crystal; case; theory; remark; activation barrier [eV]; reverse barrier [eV]
otherwise clean Si(001)-2×1 with its in-plane lattice constant strained by −1.5%; "reaction SiH2Cl* → SiHCl* + H* (decomposition of an adsorbed fragment; the group's H moves to a surface Si atom that is three or more bonds from its site, and its Si atom bonds to a surface Si atom that is two bonds from its site) at the two atoms of one dimer (Si-SiH2Cl and Si-Cl), slab model with a 2.29 nm² lateral cell"; r2SCAN+rVV10; "this method missed its lab check on barriers; a bare dimer is flat rather than buckled in some state; a spin crossing wasn't calculated; the reference surface relaxed to a lower form"; 0.96; 1.48